Calculated properties

According to r2SCANh, NbFeBa2O6 (space group P4/mmm) has a band gap by r2SCANh of 1.28 eV and an excess of the least direct gap over the band gap by r2SCANh of 0.63 eV.
According to a learned potential, which relaxed it where DFT didn't, Cu4RbP3 (space group P4/mmm) has a volume, as a learned potential alone relaxes it of 17.66 Å³ per atom, a formation energy, as a learned potential alone relaxes it of -0.097 eV per atom and an energy above rivals, as a learned potential alone relaxes it of 124 meV per atom.
According to r2SCAN+rVV10, AlOI (space group Pmmn) has a formation energy of -2.0 eV/atom.
According to DFT (r2SCAN), wurtsalt ZnZrN2 (space group P3m1) has a density-of-states mass of the electrons of 9.05 mₑ, an electron mass in the lightest direction of 0.97 mₑ, an electron mass in the heaviest direction of 12.35 mₑ, an electrons' distance to the next band at their edge of 2.24 eV, a density-of-states mass of the holes of 1.22 mₑ and a hole mass in the lightest direction of 0.46 mₑ.
According to hybrid DFT (HSE06), BiGaZnTe (space group R3m) has a theoretical least direct gap of 0.14 eV.
According to DFT (r2SCAN), Li4Cu2SbAs (space group I-42d) has a mean mass of the heavier carrier of 0.39 mₑ.
At the anisotropic Eliashberg theory in PBEsol level, Heusler AlPd2Sc (space group Fm-3m) shows a superconducting temperature by anisotropic Eliashberg theory of 1.1 K.
According to r2SCAN+U, CoAgRaF6 (space group F-43m) has a theoretical least direct gap of 3.57 eV.
At the r2SCAN+rVV10 level, K2BrClF2 (space group C2/m) shows a volume of 27 Å³/atom.
According to DFT (r2SCAN), Ga5Ni6Pa3 (space group Immm) has a volume of 15 Å³/atom.
At the DFT (r2SCAN) level, Au3TlBi2 (space group P-6m2) shows a formation energy of 0.1 eV/atom.
According to r2SCAN+rVV10, Mn2CaP2 (space group P-3m1) has a magnetisation of 0.00 T and a lead of parallel spins over the best other order of -416 meV per magnetic atom.
According to hybrid DFT (HSE06), Ti17O24S10 (space group C2) has a theoretical least direct gap of 1.46 eV.
When SnZr2C (P63/mmc) is measured, the linear thermal expansion coefficient is 8.3 10⁻⁶/K (211 MAX phase, polycrystal, dilatometry). At the PBEsol, quasi-harmonic to first order level, SnZr2C MAX phase (space group P6_3/mmc) shows a mean linear thermal expansion at 300 K by PBEsol of 7.4 10⁻⁶/K, a mean linear thermal expansion from 300 to 1000 K by PBEsol of 8.2 10⁻⁶/K and a mean Grüneisen parameter at 300 K by PBEsol of 1.50.
At the DFT (r2SCAN) level, Pd4LaNa (space group F-43m) shows a phonon-limited resistivity at 300 K along the best direction in r2SCAN of 55.49 μΩ cm, a ratio of the highest to the lowest resistivity by direction in r2SCAN of 1, a phonon-limited resistivity at 77 K by Ziman's formula in r2SCAN of 11.71 μΩ cm, a rise of the phonon-limited resistivity with temperature at 300 K in r2SCAN of 0.344 % per K, a Drude lifetime of the electrons at 300 K in r2SCAN of 15.9 fs and a plasma energy in r2SCAN of 2.35 eV.
According to linear response in PBEsol, AgSe2 (space group Pa-3) has an electron-phonon coupling λ of 0.69.
At the r2SCAN+rVV10 level, Na3Sb2Br9 (space group C2) shows a density of 3.88 g/cm³ and an energy above competing phases of 66 meV/atom.
At the r2SCAN, from the optical spectrum level, InMgLi (space group I4mm) shows a plasma energy of the free electrons of 6.44 eV.
According to r2SCAN+rVV10, Ga2Cu3NiSr2 (space group R3m) has a volume of 20 Å³/atom.
At the r2SCAN, from the optical spectrum level, Zr2CaSe4 (space group P2/m) shows a plasma energy of the free electrons of 3.66 eV.
According to hybrid DFT (HSE06), Na6HS2F (space group Fm-3m) has a theoretical band gap of 4.7 eV.
At the r2SCAN, from the optical spectrum level, SnPd2Te6 (space group P-3m1) shows a plasma energy of the free electrons of 3.86 eV.
According to r2SCAN, for one domain at 0 K, OsBaNa2H6 (space group F-43m) has a size of the longitudinal piezoelectric coefficient d along c of 0.0 pC/N.
According to r2SCAN+rVV10, CdNa2Cl4 (space group Pbam) has a theoretical least direct gap of 4.39 eV.
According to r2SCAN+rVV10, Tl2SeI2Br4 (space group I4/m) has a net magnetic moment of 0.0 μB/atom.
At the DFT (r2SCAN) level, AlCu2 (space group I4/mmm) shows a share of sunlight that a flat surface absorbs of 28 %, a plasmonic quality −ε1/ε2 at 800 nm of 2.20, a reflectance at 800 nm of 84 %, a transmittance of daylight through a film 10 nm thick of 39 % and a contrast of the reflectance between polarisations at 800 nm of 6 points.
At the DFT-PBE level, ZnPt2MgH (space group P4/mmm) shows a formation energy of -0.5 eV/atom.
According to DD-r2SCANH with spin-orbit coupling, ZrCu2Br6 (space group Cm) has a theoretical band gap of 3.6 eV.
According to DFT (r2SCAN), Bi2Au3Rb3 (space group R-3m) has a density of 7.61 g/cm³ and a cohesive energy of 2.58 eV/atom.
At the DFT (r2SCAN) level, Au2Ti3C2 (space group R-3m) shows a phonon-limited resistivity at 300 K of 38 μΩ cm.
According to DFT (r2SCAN), YRu2 (space group Fd-3m) (remark: the magnetic order is undecided) has a net magnetic moment of 0.1 μB/atom.
According to DFT (LDA), GaPd (space group P2_13) has a net magnetic moment of 0.0 μB/atom.